DFT results

Q: What does HSE06 give for a neutral Hf self-interstitial (Hf_i) in HfMoN2 (P-6m2) (supercell size: 32 atoms, reference: pure elements) (remark: doubtful: it includes the strain energy of another functional's geometry)?
A: The energy of formation is 3.68 eV.

Task: estimate the PBEsol result for the neutral Ir vacancy (V_Ir) in TiIrCoAl (P4mm) (supercell size: 32 atoms, reference: pure elements).
Answer: energy of formation 1.53 eV

Q: What does PET-OMat-S (machine-learned potential) give for the neutral Ti vacancy (V_Ti) (site 2 of 4) in Ti6NbBi (Amm2) (supercell size: 32 atoms, reference: pure elements)?
A: The energy of formation is 1.26 eV.

Task: estimate the r2SCAN+rVV10 result for the neutral In vacancy (V_In) (site 6 of 6) in In3PAs2 (P3m1) (supercell size: 48 atoms, reference: pure elements) (remark: doubtful: it includes the strain energy of another functional's geometry).
Answer: energy of formation 3.73 eV